trigonal Mo2CrW2ZrN6 (P312, #149) by MACE-MPA-0 (machine-learned potential) => volume 10 Å³ per atom
tetragonal CoRuHf4 (P4/mmm, #123) by DFT (PBEsol) => volume 18 Å³ per atom